## AgMn2GaTe4 (I-42m)
PBEsol results
magnetization M: 0.00 Bohr magnetons per atom

## LuFeO3 (R-3c)
LAK results
magnetization M: 1.00 Bohr magnetons per atom
lab value: LuFeO3 (orthoferrite, Pnma): saturation moment per atom 0.0108 μB (in a saturating field, weak ferromagnetic moment of canted antiferromagnet)

## tetragonal perovskite SrRuO3 (I4/mcm)
AM05 results
magnetization M: 0.32 Bohr magnetons per atom
lab value: SrRuO3 (perovskite): saturation moment per atom 0.32 μB (approximate, ground state)

## Co4Al3Ge (P4/mmm), (001) plane strained biaxially by -3%
r2SCAN results
magnetization M: 0.20 Bohr magnetons per atom